Formula  Space group  System  Method  Remark  Result
BP  F-43m  tensile axis ∥ [111], all other σ_ij = 0  r²SCAN  -  energy relative to the unstrained structure at 1% tensile strain 1.6 meV per atom; energy relative to the unstrained structure at 2.5% tensile strain 9.4 meV per atom; energy relative to the unstrained structure at 5% tensile strain 35.6 meV per atom; energy relative to the unstrained structure at 7.5% tensile strain 76.0 meV per atom; energy relative to the unstrained structure at 10% tensile strain 127.8 meV per atom; energy relative to the unstrained structure at 12.5% tensile strain 187.7 meV per atom
CaO  Fm-3m  tensile axis ∥ [111], all other σ_ij = 0  r²SCAN  -  energy relative to the unstrained structure at 15% tensile strain 191.1 meV per atom; energy relative to the unstrained structure at 17.5% tensile strain 258.5 meV per atom
Au  Fm-3m  in tension along [111], other stresses relaxed  r²SCAN  past the first instability in r2SCAN  energy relative to the unstrained structure at 5% tensile strain 9.3 meV per atom
GeTe  R3m  polar rhombohedral structure, in uniaxial strain normal to (10-10), lateral lattice held  r²SCAN  -  energy relative to the unstrained structure at 4.5% tensile strain 10.6 meV per atom; energy relative to the unstrained structure at 6% tensile strain 14.0 meV per atom